The (010) surface of CoFe in Cmmm (12.0 Å film) was studied in PBEsol, where its ⟨d_NN⟩ equals 2.400 Å, its vertical distance between the film's topmost and bottommost nuclei equals 10.11 Å and its minimum atomic pair distance r_min equals 2.358 Å.

The (010) surface of Zn4S3Se in Cm (3.9 Å film) was studied in PBE, where its ⟨d_NN⟩ equals 2.286 Å, its vertical distance between the film's topmost and bottommost nuclei equals 2.675 Å and its minimum atomic pair distance r_min equals 2.267 Å.

A (110) slab of zinc-blende CdS (8.4 Å film) was studied in PBE, where its ⟨d_NN⟩ equals 2.508 Å, its vertical distance between the film's topmost and bottommost nuclei equals 6.633 Å and its minimum atomic pair distance r_min equals 2.491 Å.

Within PBEsol, the (110) surface of Cd2V2O7 in C2/m (16.3 Å film) is found to have a ⟨d_NN⟩ of 1.803 Å, a vertical distance between the film's topmost and bottommost nuclei of 15.39 Å and a minimum atomic pair distance r_min of 1.694 Å.